Compound	Space group	Method	Lowest ω_opt(Γ) (< 0 if imaginary) [1/cm]
Al4Sb3Se	Pmm2	r²SCAN	-30.04